Simulation summary

We ran detailed balance with unit sticking on rev-vdW-DF2 on CH<sub>2</sub>CHCCH on the (110) surface of molybdenum (remark: this method missed its lab check on binding energies) and found that its desorption rate constant at 200 °C, log10(k/s⁻¹) is -33.0, its desorption rate constant at 300 °C, log10(k/s⁻¹) is -23.9 and its desorption rate constant at 400 °C, log10(k/s⁻¹) is -17.5.

When CH3CH(CH3)CH3 adsorbed on Al/Ir-terminated IrAl(110) is calculated with detailed balance with unit sticking on optB88-vdW//rev-vdW-DF2 (remark: the same calculation in rev-vdW-DF2 missed its lab check on binding energies), the desorption rate constant at 200 °C, log10(k/s⁻¹) is 9.9, the desorption rate constant at 300 °C, log10(k/s⁻¹) is 10.8 and the desorption rate constant at 400 °C, log10(k/s⁻¹) is 11.4.

When BH2OC(CH3)(CHC(CH3)(O)) adsorbed on Ru(10-15) is calculated with detailed balance with unit sticking on RPBE//rev-vdW-DF2 (remark: the same calculation in rev-vdW-DF2 missed its lab check on binding energies), the desorption rate constant at 200 °C, log10(k/s⁻¹) is 6.7, the desorption rate constant at 300 °C, log10(k/s⁻¹) is 8.9 and the desorption rate constant at 400 °C, log10(k/s⁻¹) is 10.4.

When HCOOH on the (111) surface of nickel is calculated with detailed balance with unit sticking on optB88-vdW//rev-vdW-DF2 (remark: the same calculation in rev-vdW-DF2 missed its lab check on binding energies), the desorption rate constant at 200 °C, log10(k/s⁻¹) is 9.2, the desorption rate constant at 300 °C, log10(k/s⁻¹) is 10.4 and the desorption rate constant at 400 °C, log10(k/s⁻¹) is 11.2.

We ran detailed balance with unit sticking on r2SCAN+rVV10//rev-vdW-DF2 on SiI3CH2CHCH2 adsorbed on Si-terminated MnP-type RhSi(011) (axes b < a < c) (remark: the same calculation in rev-vdW-DF2 missed its lab check on binding energies) and found that its desorption rate constant at 200 °C, log10(k/s⁻¹) is 3.0, its desorption rate constant at 300 °C, log10(k/s⁻¹) is 6.0 and its desorption rate constant at 400 °C, log10(k/s⁻¹) is 8.0.

We ran detailed balance with unit sticking on r2SCAN+rVV10//rev-vdW-DF2 on SiHCl3 adsorbed on Mo/Si-terminated tetragonal MoSi2(110) (remark: the same calculation in rev-vdW-DF2 missed its lab check on binding energies) and found that its desorption rate constant at 200 °C, log10(k/s⁻¹) is -2.5, its desorption rate constant at 300 °C, log10(k/s⁻¹) is 0.8 and its desorption rate constant at 400 °C, log10(k/s⁻¹) is 3.1.

When CH<sub>3</sub>CHCHC(CH<sub>3</sub>)O adsorbed on the (111) facet of CoSi<sub>2</sub> with Si as the terminating layer is calculated with detailed balance with unit sticking on r2SCAN+rVV10//rev-vdW-DF2 (remark: the same calculation in rev-vdW-DF2 missed its lab check on binding energies), the desorption rate constant at 200 °C, log10(k/s⁻¹) is -2.0, the desorption rate constant at 300 °C, log10(k/s⁻¹) is 1.7 and the desorption rate constant at 400 °C, log10(k/s⁻¹) is 4.3.

We ran detailed balance with unit sticking on optB88-vdW//rev-vdW-DF2 on SiClI3 adsorbed on Si-terminated tetragonal WSi2(112) (remark: the same calculation in rev-vdW-DF2 missed its lab check on binding energies; an adsorbate has partly split) and found that its desorption rate constant at 200 °C, log10(k/s⁻¹) is 3.7, its desorption rate constant at 300 °C, log10(k/s⁻¹) is 5.9 and its desorption rate constant at 400 °C, log10(k/s⁻¹) is 7.4.

We ran detailed balance with unit sticking on r2SCAN+rVV10//rev-vdW-DF2 on CH3C(CH2)CH3 adsorbed on Al/Rh-terminated RhAl(110) (remark: the same calculation in rev-vdW-DF2 missed its lab check on binding energies) and found that its desorption rate constant at 200 °C, log10(k/s⁻¹) is 6.3, its desorption rate constant at 300 °C, log10(k/s⁻¹) is 8.1 and its desorption rate constant at 400 °C, log10(k/s⁻¹) is 9.4.

When H<sub>2</sub>O on the mixed cobalt/silicon-terminated CoSi (100) surface is calculated with detailed balance with unit sticking on r2SCAN+rVV10//rev-vdW-DF2 (remark: the same calculation in rev-vdW-DF2 missed its lab check on binding energies; the slab's lower magnetic state isn't used), the desorption rate constant at 200 °C, log10(k/s⁻¹) is 7.2, the desorption rate constant at 300 °C, log10(k/s⁻¹) is 8.6 and the desorption rate constant at 400 °C, log10(k/s⁻¹) is 9.5.

When Cl_ad on the Hf/N-terminated (100) facet of HfN is calculated with detailed balance with unit sticking on RPBE//rev-vdW-DF2 (remark: the same calculation in rev-vdW-DF2 missed its lab check on binding energies; the program warned about an electronic state), the desorption rate constant at 200 °C, log10(k/s⁻¹) is -33.2, the desorption rate constant at 300 °C, log10(k/s⁻¹) is -25.0 and the desorption rate constant at 400 °C, log10(k/s⁻¹) is -19.2.

We ran detailed balance with unit sticking on RPBE//rev-vdW-DF2 on Al(CH3)2Cl adsorbed on W(110) (remark: the same calculation in rev-vdW-DF2 missed its lab check on binding energies; some starts fell apart, so it may be short-lived) and found that its desorption rate constant at 200 °C, log10(k/s⁻¹) is 7.9, its desorption rate constant at 300 °C, log10(k/s⁻¹) is 9.6 and its desorption rate constant at 400 °C, log10(k/s⁻¹) is 10.7.

When Ni(dmap)2 adsorbed on Al/Ni-terminated NiAl(110) (dmap: 1-dimethylamino-2-propoxide) is calculated with detailed balance with unit sticking on optB88-vdW//rev-vdW-DF2 (remark: the same calculation in rev-vdW-DF2 missed its lab check on binding energies), the desorption rate constant at 200 °C, log10(k/s⁻¹) is -6.5, the desorption rate constant at 300 °C, log10(k/s⁻¹) is -2.4 and the desorption rate constant at 400 °C, log10(k/s⁻¹) is 0.5.

When Si-terminated IrSi(011) slab (axes b < a < c) carrying adsorbed SiCl<sub>3</sub>I is calculated with detailed balance with unit sticking on rev-vdW-DF2 (remark: this method missed its lab check on binding energies), the desorption rate constant at 200 °C, log10(k/s⁻¹) is 10.5, the desorption rate constant at 300 °C, log10(k/s⁻¹) is 11.5 and the desorption rate constant at 400 °C, log10(k/s⁻¹) is 12.1.

When SiBr3I adsorbed on Si-terminated ZrSi2(021) (axes c < a < b) is calculated with detailed balance with unit sticking on optB88-vdW//rev-vdW-DF2 (remark: the same calculation in rev-vdW-DF2 missed its lab check on binding energies), the desorption rate constant at 200 °C, log10(k/s⁻¹) is 8.4, the desorption rate constant at 300 °C, log10(k/s⁻¹) is 9.8 and the desorption rate constant at 400 °C, log10(k/s⁻¹) is 10.8.

We ran detailed balance with unit sticking on rev-vdW-DF2 on Si-terminated PtSi(011) slab (axes b < a < c) carrying adsorbed C<sub>2</sub>H<sub>6</sub> (remark: this method missed its lab check on binding energies) and found that its desorption rate constant at 200 °C, log10(k/s⁻¹) is 11.7, its desorption rate constant at 300 °C, log10(k/s⁻¹) is 12.0 and its desorption rate constant at 400 °C, log10(k/s⁻¹) is 12.1.

When Al(CH<sub>3</sub>)Cl<sub>2</sub> on the (211) surface of rhodium is calculated with detailed balance with unit sticking on optB88-vdW//rev-vdW-DF2 (remark: the same calculation in rev-vdW-DF2 missed its lab check on binding energies; some starts fell apart, so it may be short-lived), the desorption rate constant at 200 °C, log10(k/s⁻¹) is -10.2, the desorption rate constant at 300 °C, log10(k/s⁻¹) is -5.4 and the desorption rate constant at 400 °C, log10(k/s⁻¹) is -2.0.

When Al(C2H5)2(acac) adsorbed on Al-terminated RuAl(100) (acac: acetylacetonate) is calculated with detailed balance with unit sticking on r2SCAN+rVV10//rev-vdW-DF2 (remark: the same calculation in rev-vdW-DF2 missed its lab check on binding energies), the desorption rate constant at 200 °C, log10(k/s⁻¹) is -8.1, the desorption rate constant at 300 °C, log10(k/s⁻¹) is -3.0 and the desorption rate constant at 400 °C, log10(k/s⁻¹) is 0.5.

We ran detailed balance with unit sticking on RPBE//rev-vdW-DF2 on cyclo[CH(SiH3)CHCHCHCH] adsorbed on Sc/Si-terminated ScSi(010) (axes c < a < b) (remark: the same calculation in rev-vdW-DF2 missed its lab check on binding energies; the program warned about an electronic state) and found that its desorption rate constant at 200 °C, log10(k/s⁻¹) is 8.7, its desorption rate constant at 300 °C, log10(k/s⁻¹) is 10.3 and its desorption rate constant at 400 °C, log10(k/s⁻¹) is 11.5.

When atomic Cl adsorbed on Si-terminated TaSi2(10-12) is calculated with detailed balance with unit sticking on rev-vdW-DF2 (remark: this method missed its lab check on binding energies), the desorption rate constant at 200 °C, log10(k/s⁻¹) is -23.7, the desorption rate constant at 300 °C, log10(k/s⁻¹) is -17.0 and the desorption rate constant at 400 °C, log10(k/s⁻¹) is -12.3.

We ran detailed balance with unit sticking on rev-vdW-DF2 on PF<sub>3</sub> adsorbed on the (111) facet of NiSi<sub>2</sub> with Si as the terminating layer (remark: this method missed its lab check on binding energies) and found that its desorption rate constant at 200 °C, log10(k/s⁻¹) is 12.9, its desorption rate constant at 300 °C, log10(k/s⁻¹) is 13.2 and its desorption rate constant at 400 °C, log10(k/s⁻¹) is 13.5.

We ran detailed balance with unit sticking on rev-vdW-DF2 on Hhfac adsorbed on Ir(211) (Hhfac: hexafluoroacetylacetone (enol)) (remark: this method missed its lab check on binding energies) and found that its desorption rate constant at 200 °C, log10(k/s⁻¹) is -6.1, its desorption rate constant at 300 °C, log10(k/s⁻¹) is -1.8 and its desorption rate constant at 400 °C, log10(k/s⁻¹) is 1.3.

We ran detailed balance with unit sticking on rev-vdW-DF2 on SiBr4 adsorbed on Si-terminated TiSi(210) (axes b < c < a) (remark: this method missed its lab check on binding energies) and found that its desorption rate constant at 200 °C, log10(k/s⁻¹) is 8.8, its desorption rate constant at 300 °C, log10(k/s⁻¹) is 10.0 and its desorption rate constant at 400 °C, log10(k/s⁻¹) is 10.9.

When Al(CH<sub>3</sub>)<sub>2</sub>Cl on the (111) surface of copper is calculated with detailed balance with unit sticking on rev-vdW-DF2 (remark: this method missed its lab check on binding energies), the desorption rate constant at 200 °C, log10(k/s⁻¹) is 6.7, the desorption rate constant at 300 °C, log10(k/s⁻¹) is 8.5 and the desorption rate constant at 400 °C, log10(k/s⁻¹) is 9.7.